[v2-sregTM] ordered Cd0.75Hg0.25S [Amm2, no. 38], +1.5% biaxial strain in the (010) plane, other dimensions held: onset of strong absorption (10 per μm) = 2.369 eV, reflectance at 589 nm = 21.05 %, refractive index at 589 nm = 2.642, extinction coefficient at 589 nm = 0.349, refractive index at 193 nm = 2.154, extinction coefficient at 193 nm = 1.519